Calculated properties

At the DFT (r2SCAN) level, NiRu2Pt2 [I4/mmm] shows an interband contribution to ε2 at 0.5 eV of 161, an interband contribution to ε2 at 0.75 eV of 102, an interband contribution to ε2 at 1 eV of 80, an interband contribution to ε2 at 1.25 eV of 58, an interband contribution to ε2 at 1.5 eV of 53 and an interband contribution to ε2 at 2 eV of 37.
According to DFT (r2SCAN), TaMoIr2 [No. 123] has an interband contribution to ε2 at 3 eV of 26 and an interband contribution to ε2 at 5 eV of 15.